Calculated properties

crystal  case  theory  remark  harmonic frequency [cm-1]
low-cristobalite SiO<sub>2</sub>(101) (single-silanol coverage: 4.9 nm⁻²)  band of the antisymmetric O-C stretch of CH bonded to two O (one mode per cell) at the reacting site after the step O-HfCl3* + HCOOH → O-HfCl2(O2CH)* + HCl (earlier: HfCl4 binds at O-H and loses Cl as HCl), 1.6 nm² cell  rev-vdW-DF2  such values missed their lab check in r2SCAN+rVV10; the product may have lower forms  1541